compound, symmetry, case, functional, remark, result
tetragonal Cs2Sc2Bi2S (cesium scandium bismuth sulfide), I4/mmm, -, r2SCAN+rVV10, -, density of states within about 0.2 eV of the Fermi level 0.262 states/eV per atom
orthorhombic CdCu2ZnO4 (cadmium copper zinc oxide), Pmm2, on the lattice of MgCu2ZnO4, rev-vdW-DF2, -, density of states within about 0.2 eV of the Fermi level 0.363 states/eV per atom
orthorhombic intermetallic TaNbRu2Co2, Imm2, -, r2SCAN+rVV10, -, density of states within about 0.2 eV of the Fermi level 1.286 states/eV per atom
rhombohedral MgTi2TaO6 (magnesium titanium tantalum oxide), R3, -, DFT (PBEsol), "doubtful: the average over energy may be far from the value at the Fermi level itself, and can even change the other way", density of states within about 0.2 eV of the Fermi level 0.441 states/eV per atom
rhombohedral Bi3Se4 (bismuth selenide), R-3m, -2% biaxial strain in the (0001) plane, DFT (LDA), -, "density of states within about 0.2 eV of the Fermi level 0.489 states/eV per atom; energy relative to the unstrained cell 4.914 meV/atom; mean in-plane stress, positive in tension -1.300 GPa"
cubic intermetallic PdCo4Ag, F-43m, -, DFT (PBEsol), -, density of states within about 0.2 eV of the Fermi level 1.528 states/eV per atom; spin polarisation near the Fermi level -81.98 %; largest spin moment on one atom 1.757 μB
BaZrAs2, P63/mmc, "+1% biaxial strain in the (10-10) plane, other dimensions held", DFT (PBEsol), -, "density of states within about 0.2 eV of the Fermi level 0.209 states/eV per atom; energy relative to the unstrained cell 2.432 meV/atom; mean in-plane stress, positive in tension 1.595 GPa"
tetragonal intermetallic CaSc2Pt3, P4/mmm, -, SCAN, -, density of states within about 0.2 eV of the Fermi level 0.525 states/eV per atom
monoclinic Cu2HgGeSeTe3, Cm, +2.4% biaxial strain in the (001) plane, SCAN+rVV10, -, density of states within about 0.2 eV of the Fermi level 0.074 states/eV per atom
trigonal intermetallic Ir4NiCu, P3m1, -, DFT (LDA), -, density of states within about 0.2 eV of the Fermi level 1.282 states/eV per atom
monoclinic intermetallic MnCoPt2Ni2, P2/m, -, DFT (PBEsol), -, density of states within about 0.2 eV of the Fermi level 1.204 states/eV per atom; shear modulus (Hill average) 93.85 GPa; Young's modulus (Hill average) 244.6 GPa; largest spin moment on one atom 3.213 μB; Poisson's ratio (Hill average) 0.303; longitudinal speed of sound in a polycrystal 4.899 km/s
rhombohedral TiMoCN, R3m, at 6 GPa, DFT (PBEsol), -, density of states within about 0.2 eV of the Fermi level 0.378 states/eV per atom; mean Fermi velocity 5.492 10⁵ m/s
monoclinic intermetallic Co3Pt3Cu, Cm, -, HISS, -, density of states within about 0.2 eV of the Fermi level 0.283 states/eV per atom; spin polarisation near the Fermi level -18.31 %; largest spin moment on one atom 2.349 μB
monoclinic AuGe4BiSb4, P2, at 3 GPa, HSE03, -, density of states within about 0.2 eV of the Fermi level 0.397 states/eV per atom
tetragonal intermetallic PrAg2Ga2, I4/mmm, -, DFT (PBEsol), -, density of states within about 0.2 eV of the Fermi level 2.244 states/eV per atom; spin polarisation near the Fermi level 70.11 %; largest spin moment on one atom 2.024 μB
SrPd2AsP3, Imm2, +1.6% biaxial strain in the (010) plane, DFT (r2SCAN), -, "density of states within about 0.2 eV of the Fermi level 0.205 states/eV per atom; energy relative to the unstrained cell 5.526 meV/atom; mean in-plane stress, positive in tension 2.531 GPa"